HSE predicts that Sn<sub>Mg</sub> in MgTi<sub>3</sub>C (space group No. 221) (1/8 substitution) has a substitution energy E<sub>sub</sub> of -1.80 eV.
r²SCAN gives Cu<sub>Co</sub> (next to 4 B, 2 Co and 9 Fe) in Fe<sub>3</sub>Co<sub>4</sub>NiB<sub>4</sub> (space group No. 38) (1/12 substitution) a substitution energy E<sub>sub</sub> of 0.94 eV.
r²SCAN predicts that Ag<sub>Pt</sub> (site 3 of 3) in Y<sub>2</sub>Pt<sub>3</sub>Pd<sub>3</sub> (space group No. 47) (1/12 substitution) has a substitution energy E<sub>sub</sub> of 0.70 eV.
r²SCAN+rVV10 gives Bi<sub>Hf</sub> in tetragonal SrHfO<sub>3</sub> (1/8 substitution) a substitution energy E<sub>sub</sub> of 9.32 eV.
HSE predicts that Al substituting for Nb in L12 NbRu3 (space group Pm-3m) (1 in 8) has a substitution energy E<sub>sub</sub> of 0.67 eV.
r²SCAN+SOC predicts that Cd<sub>Ru</sub> in RuN<sub>2</sub> (space group No. 58) (1/8 substitution) (remark: doubtful: it includes the strain energy of another functional's geometry) has a substitution energy E<sub>sub</sub> of 1.38 eV.
r²SCAN gives Na substituting for Si in Nb3Si2 (space group P4/mbm) (1 in 12) a substitution energy E<sub>sub</sub> of 4.49 eV.
HSE gives Fe<sub>Al</sub> in MoSi2-type Au<sub>2</sub>Al (space group No. 139) (1/9 substitution) a substitution energy E<sub>sub</sub> of 0.77 eV.